Computed values

Compound; System; Method; Remark; ¹⁷O C_Q [MHz]
amorphous InGaZnO4 quenched at 270 K/ps; "O atom (bonded to 1 In, 1 Ga and 1 Zn; 3.24 Å from the defect) at interstitial H (charge -1; as H on metal; nearest metals Ga at 1.6 Å, Zn at 3.0 Å, In at 3.0 Å, Zn at 3.1 Å and Ga at 3.2 Å)"; LAK on r2SCAN geometries; "such values missed their lab check; a learned potential made the glass; usually not the lowest form at this charge; includes a lasting rearrangement of the glass"; 4.48